First-principles data

Calculations on the etch step (*O)3SiF + HCl(g) + NH3(g) → (*O)2SiClF + *OH + NH3(g) (HCl breaking the Si-O back bond, with NH3 as the proton's relay) on α-cristobalite SiO2(101) surface with 4.9 single silanols/nm² (1.63 nm² surface cell) with r2SCAN+rVV10 yield a new Si-Cl bond length in the product of 2.05 Å and a new O-H bond length in the product of 0.97 Å.
Calculations on an O atom (neighbours Ga at 2.00 Å (which has 5 O), In at 2.06 Å (6 O), In at 2.11 Å (6 O), In at 2.20 Å (6 O)) in amorphous phase of In-Ga-Zn-O with 3:2:1 cation stoichiometry (quenched, defect-free, sample ID 2) with HSE06 ΔSCF on r2SCAN geometries (remark: not checked against measurements; a learned potential made the glass) yield a ΔBE(O 1s) relative to the O mean in the defect-free film of 0.15 eV.
With harmonic transition-state theory on rev-vdW-DF2, we obtain for the reaction Ta((CH3)3CN)(N(CH3)2)2* → Ta(N(CH3)2)2* + (CH3)3CN* on N-terminated ε-TaN(10-11) (remark: this method missed its lab check on barriers; the saddle has no imaginary mode on a rigid slab) a log₁₀ of the forward rate constant kf (s⁻¹) at 200 °C of 1.5, a log₁₀ of the forward rate constant kf (s⁻¹) at 300 °C of 3.4, a log₁₀ of the forward rate constant kf (s⁻¹) at 400 °C of 4.8 and a log₁₀(k_−1/s⁻¹), reverse step, per site with θ = 1 for each reacting adsorbate, T = 300 °C of 2.4.
With r²SCAN, we obtain for Y substituting for Al at the I1 intrinsic stacking fault on (0001) in aluminum nitride (AlN) in P63mc (in the q = 0 charge state) an yttrium Bader net charge at the nearest site to the fault plane of 1.96 e, a nearest-neighbour distance of Y at the site closest to the fault plane of 2.158 Å, an yttrium Bader net charge away from the fault (bulk-like site) of 1.97 e, a shortest bond length of Y in the bulk-like region away from the fault of 2.158 Å and a ΔV_rel at a site remote from the fault plane of 12.8 Å³.
Calculations on diffusion of the Si self-interstitial along the Σ5 (210)[001] symmetric tilt grain boundary in fluorite NiSi2 with RPBE (remark: not checked against measurements; the defect's lowest form includes an antisite, and might come apart) yield an energy change on moving the defect from bulk NiSi2 to the boundary (negative if energetically favourable) of -3.37 eV.
With r²SCAN, we obtain for a Zn atom (bonded to 4 O; 3.45 Å from the defect) at an O vacancy (charge +2; the missing O was bonded to 2 Ga and 1 Zn; nearest metals Zn at 1.6 Å, Ga at 2.4 Å, Ga at 2.7 Å, Zn at 3.5 Å and Ga at 3.5 Å) in amorphous In-Ga-Zn oxide (In:Ga:Zn = 2:3:1) (remark: not checked against measurements; a learned potential made the glass; without the cell's charged background, about 0.2 eV higher per unit of positive charge; with the core hole its sign may differ) a Zn 1s XPS binding energy shift (initial-state approximation) referenced to the mean of all Zn sites in the defect-free film of 0.11 eV and an initial-state ΔBE(Zn 1s) vs. the same atom without the defect of 0.00 eV.
Calculations on rutile TiO2 with 2 La for Ti and 2 interstitial H in 8 formula units (lowest arrangement found, stress-free, space group P-1, the ideal rutile cell's axes a ≤ b) with LDA (remark: not checked against measurements; the rutile cell is probably only metastable; the rutile cell is partly reconstructed) yield an a of 4.984 Å, a b-axis length of 5.305 Å, a c-axis length of 2.979 Å, a cell volume divided by the number of formula units of 38.13 Å³ and a max. cell-angle deviation from 90° of 14.0 deg.
Calculations on a Zn atom (neighbours O at 1.93, 1.98, 2.07 and 2.14 Å; nearest metal Ga at 3.06 Å; 2.06 Å from the defect) at an O vacancy (charge +2; the missing O was bonded to 1 Ga and 3 Zn; nearest metals Zn at 2.1 Å, Zn at 2.1 Å, Ga at 2.1 Å, Zn at 2.3 Å and Ga at 3.1 Å) in am-InGaZnO4 with r²SCAN (remark: such values missed their lab check; a learned potential made the glass) yield a ⁶⁷Zn NMR quadrupolar coupling parameter C_Q of -14.6 MHz and an EFG asymmetry parameter η of 0.85.
Calculations on one impact of a neutral 6.8 eV Xe atom on bare Pt(111) (incident at 45° from the normal, on a line that passes 0.70 Å from Pt at the top and 1.57 Å from Pt at the top, slab at 0 K, depths below the host's highest atom, negative above it) with r2SCAN molecular dynamics (remark: one trajectory, not a mean) yield a distance of the incident particle from the nearest target atom 1.3 fs into the simulation of 4.46 Å, a distance of the incident particle from the nearest target atom 24 fs into the simulation of 3.88 Å, a distance of the incident particle from the nearest target atom 44.4 fs into the simulation of 3.41 Å, a distance of the incident particle from the nearest target atom 64.9 fs into the simulation of 3.00 Å, a distance of the incident particle from the nearest target atom 85.8 fs into the simulation of 2.70 Å and a distance of the incident particle from the nearest target atom 108.1 fs into the simulation of 2.48 Å.
Calculations on a tungsten interstitial in corundum (Al2O3) (most favourable atomic arrangement for each defect charge) with r²SCAN (remark: not checked against measurements) yield a relaxation volume of the defect with charge +1, electron chemical potential at the VBM of 20.5 Å³ and a relaxation volume ΔV_rel of the +1 charge state, Fermi energy at the conduction band edge of 28.4 Å³.
Calculations on the reaction SiClF* → SiF* + Cl* on Si-terminated PtSi(011) (axes b < a < c) with RPBE//rev-vdW-DF2 (remark: not checked against measurements) yield a surface reaction energy ΔE, each adsorbate in its own cell of -0.38 eV.
With DD-r2SCAN + one-dimensional multiphonon theory with HSE06 coupling, we obtain for a hydrogen–hydrogen defect pair (H_{i}–H_{i}) in 4H-SiC (total magnetic moment 1 μB for q = -1 and 0 μB for q = -2) (remark: one charge is never the lowest (negative U); the pair isn't bound at some charges; the carrier changes its orbital on the way; such values missed their lab check badly, and real capture can be far faster) an electron capture cross section by direct multiphonon emission at 300 K for the defect in charge state -1 of 3e-19 cm².
Calculations on the aqueous cleavage of the Si-O bond of Si(OSiH3)F2-OSiH3 (a cluster model of SiO2) by water (3 further explicit waters, in pure water, an alternative to the lowest path found, associative path) with ωB97M-V/SMD//B3LYP-D4 (remark: this method missed its lab check) yield a maximum Gibbs energy rise from the reactants or any minimum to a later transition state at 25 °C of 45.4 kJ mol⁻¹.
With PBEsol on r2SCAN geometries, we obtain for the extrinsic stacking fault on (111) in AlAs in F-43m a −eΔφ across the fault, going toward the cation face (φ = electrostatic potential) of 0.048 eV.
Calculations on cyclo[CH(O)CH2CH2CHCHCH]_ad + O_ad → cyclo[CCHCH(O)CH2CH2CH]_ad + OH_ad on the (110) surface of W with optB88-vdW//rev-vdW-DF2 (remark: the same calculation in rev-vdW-DF2 missed its lab check) yield an E_act vs. separately adsorbed reactants of 1.54 eV.
With B2GP-PLYP-D3(BJ)//ωB97X-D3(BJ), we obtain for the gas-phase dissociative ionization e⁻ + GeCl2(OiPr) → GeCl2⁺ + OiPr + 2 e⁻ (remark: not checked against measurements) a reaction threshold energy from thermochemistry at 0 K of 11.96 eV.
With harmonic transition-state theory on r2SCAN+rVV10//rev-vdW-DF2, we obtain for CH2C(C)O* → CH2* + CCO* on Ru(10-11) (remark: the same calculation in rev-vdW-DF2 missed its lab check on barriers) a log₁₀ of the forward rate constant kf (s⁻¹) at 200 °C of 6.5, a log₁₀ of the forward rate constant kf (s⁻¹) at 300 °C of 7.8, a log₁₀ of the forward rate constant kf (s⁻¹) at 400 °C of 8.8 and a log₁₀(k_−1/s⁻¹), reverse step, per site with θ = 1 for each reacting adsorbate, T = 300 °C of 3.5.
Calculations on the gas-phase dissociation Rh(allyl) → Rh + allyl with CCSD(T)//ωB97X-D3(BJ) (remark: not checked against measurements; some of this molecule's thresholds have a large triples correction; a ground state's spin is unsure; an atom's spin-orbit lowering may be too small) yield a bond cleavage energy at 0 K of 3.27 eV.
With r2SCAN on HSE06 geometries, we obtain for a carbon–antimony defect pair (C_{i}–Sb_{Si}) in Si (charge +2, spin 1/2, about Cs symmetry, nucleus: Si with 1 C at 1.82 Å, 2 Si at 2.33 Å and 1 Sb at 2.68 Å, 1.82 Å from the atom with the most spin) a Voronoi spin population of the atom of 0.008 electrons.
With rev-vdW-DF2, we obtain for HCl adsorbed on CsCl-type RuSi(110) with Ru/Si termination (remark: this method missed its lab check on binding energies) a ΔG of adsorption at 200 °C and a pressure of 10 Pa, harmonic adsorbate model of 0.73 eV, a ΔG of adsorption at 300 °C and a pressure of 10 Pa, harmonic adsorbate model of 0.93 eV and a ΔG of adsorption at 400 °C and a pressure of 10 Pa, harmonic adsorbate model of 1.12 eV.
Calculations on HfO2 in the tetragonal P42/nmc structure with Gd replacing 12.5% of the cations, charge-balanced by vacancies on 3.12% of the O sites (relaxed lattice parameters and positions (zero stress), one Hf28Gd4O62 SQS, no configurational averaging) with r2SCAN+rVV10 (remark: this method missed its lab check; the tetragonal cell is distorted, and is tetragonal only on average) yield a ΔE vs. Pca2_1 of -14.7 meV per formula unit.
With PBEsol + defect scattering theory, we obtain for a substitutional rhenium atom in Ag in Fm-3m (remark: it's magnetic in only some functionals; its electronic state is unsure) a residual resistivity per atomic percent in the dilute limit of 17.4 μΩ cm per at.%.
Calculations on the gas-phase reaction Hf(MeCp)2(CH3)2 + Si(OH)(NH2)3 → Hf(OSi(NH2)3)(MeCp)(CH3)2 + MeCpH (second reactant: a molecular model of a silanol on nitride; surface modeled: silicon nitride; MeCpH: 1-methylcyclopentadiene) with transition-state theory with Eckart tunneling on PW6B95-D3(BJ)//ωB97X-D3(BJ) (remark: not checked against measurements; part of the path wasn't followed, so the barrier may be higher) yield a common logarithm of the high-pressure limiting rate coefficient in cm³ molecule⁻¹ s⁻¹ at 100 °C of -25.5, a common logarithm of the high-pressure limiting rate coefficient in cm³ molecule⁻¹ s⁻¹ at 200 °C of -23.7, a common logarithm of the high-pressure limiting rate coefficient in cm³ molecule⁻¹ s⁻¹ at 300 °C of -22.5 and a common logarithm of the high-pressure limiting rate coefficient in cm³ molecule⁻¹ s⁻¹ at 400 °C of -21.6.
Calculations on the gas-phase reaction TiCl4 + cyclo[CH2SiH2CH2SiH2] → Ti(CH2SiH2CH2SiH2Cl)Cl3 (second reactant: a molecular model of a carbosilane ring of two Si; surface modeled: a low-k organosilicate) with transition-state theory with Eckart tunneling on r2SCAN-D4//ωB97X-D3(BJ) (remark: not checked against measurements; another of the model's groups binds in the highest saddle, which may lie too low) yield a common logarithm of the high-pressure limiting rate coefficient in cm³ molecule⁻¹ s⁻¹ at 100 °C of -33.1, a common logarithm of the high-pressure limiting rate coefficient in cm³ molecule⁻¹ s⁻¹ at 200 °C of -29.2, a common logarithm of the high-pressure limiting rate coefficient in cm³ molecule⁻¹ s⁻¹ at 300 °C of -26.7 and a common logarithm of the high-pressure limiting rate coefficient in cm³ molecule⁻¹ s⁻¹ at 400 °C of -24.8.
With transition-state theory on rev-vdW-DF2//r2SCAN+rVV10, we obtain for the reaction O-H* + Hf(NMe2)4 → O-Hf(NMe2)3* + HNMe2 (Hf(NMe2)4 = tetrakis(dimethylamido)hafnium) at a full inhibitor layer of trimethoxy(propyl)silane (bound by Si(nPr)(OMe)3 + H* → SiC5H13O2* + CH4O; 1.6 per nm²), less one molecule per cell, on amorphous Ta2O5 surface with an OH density of 4.7 nm⁻² (in-plane cell area 1.27 nm², pressure of the gas 10 Pa) (remark: not checked against measurements; one patch of a glass that a learned potential made; the slab has a lower form; with estimated vibrations) an Arrhenius activation energy of the gaseous product's desorption step, 250 °C of 0.58 eV and a log10(k_des/s⁻¹) of the gaseous product at 250 °C of 12.7.
Calculations on wurtzite AlN with La on 16.7% of the cation sites ((0001) film at +2% biaxial strain, one quasi-random Al40La8N48 cell) with r2SCAN+rVV10 (remark: this method missed its lab check) yield a thickness-mode electromechanical coupling coefficient kt² of 6.3 %.
Calculations on pseudomorphic Co on graphene with r2SCAN+rVV10 (remark: this method missed its lab check on wetting; the reference is hcp Co, though this method puts fcc lower) yield an energy cost per film atom of growing monolayer 1 from strain-free bulk metal (negative when wetting is favoured) of 1.57 eV, a ΔE per atom for adding monolayer 2 from unstrained bulk metal of -0.08 eV, a ΔE per atom for adding monolayer 3 from unstrained bulk metal of 0.07 eV and an areal energy cost of depositing the first monolayer from the bulk metal (negative if favorable) of 4.82 J m⁻².
With r2SCAN+rVV10, we obtain for interstitial nitrogen within the layer of free-standing single-layer 2H-MoTe2 a thermodynamically stable charge state with the Fermi level at mid-gap of 0.00 e.
Calculations on H_i in the interfacial region of HfO2 on Si(001) (6.9 Å into the amorphous HfO2 from interface 2, the lower (001) face of Si against HfO2, bonded to 1 O at charge +1, bonded to 2 Hf at charge -1, Fermi level at the VBM of Si, against H2 molecules) with r²SCAN (remark: one site in one model; not checked against measurements) yield a formation energy for a defect charge of +1 of -0.24 eV and a formation energy for a defect charge of -1 of 1.64 eV.
Calculations on gaseous GaMeI2 (name: diiodo(methyl)gallium) with ωB97M-V//ωB97X-D3(BJ) (remark: not checked against measurements; probably a little low, as the bonds to iodine come out too short) yield a vertical electron affinity of 0.08 eV and a vertical photodetachment energy of the anion of 2.46 eV.
With r²SCAN, we obtain for zinc on the lead site in lead zirconium titanium oxide (Pb2ZrTiO6) in R3m (substitutional site 3a, coordination number 9 with O ligands, mean bond length at the site 2.77 Å) (remark: this charge state isn't settled) a nearest-neighbor Zn-O distance (charge state -2) of 2.85 Å and a zinc displacement from the lattice site in the -2 charge state of 0.27 Å.
Calculations on cleavage along a (111) plane decorated with H interstitials in C in Fd-3m (Γ_H = 18.24 nm⁻² (1 per primitive 2D cell), cell charge q = 0, cleaved between atomic planes spaced by 1.54 Å) with r2SCAN+rVV10 on r2SCAN geometries (remark: not checked against measurements; the guests by themselves already part the crystal) yield a rigid ΔW_sep per H atom (doped minus pure crystal) of -3.98 eV, an ideal cleavage strength (rigid separation, estimated at the opening where the r2SCAN stress peaks) of 2.15 GPa and a relative shift of the maximum traction from the pure-crystal value, estimated at the opening of maximum traction in r2SCAN of -98.0 %.